Ti₆O [P3̄1m, trigonal]
functional: WC
density of states within about 0.2 eV of the Fermi level: 0.777 states/eV per atom